C16H15ClN2OS (space group #2) by r²SCAN+rVV10 => effective mass of holes in a direction inclined at 14° to [101] 13 m0, effective mass of holes in a direction inclined at 5° to [11−1] 36 m0